DFT results

crystal & symmetry & functional & smallest separation between any zinc atom and another atom [angstrom] \\
\hline
Zn$_{2}$SSe & Cm & GGA-PBEsol & 2.319 \\